Simulation summary

RPBE//rev-vdW-DF2 predicts that MoCl₄* + Al* → MoCl₃* + AlCl* on Mo(111) (remark: this method puts whole depositions too far uphill) has a reaction energy with each species adsorbed separately of -2.03 eV.
RPBE//r2SCAN+rVV10 gives the etch step *RuOCl2 + *Cl → RuOCl3(g) (the Ru is an adatom, and takes Cl from the terrace) on Ru(0001) with 6.0 Cl/nm² on the terrace (1.01 nm² cell) (remark: not checked against measurements; the open-shell product is less sure) a ΔE_rxn (to separated products) of 1.76 eV, a desorption energy of the volatile product of 1.62 eV and a desorption energy of the gaseous product relative to its most stable adsorbed state found of 1.80 eV.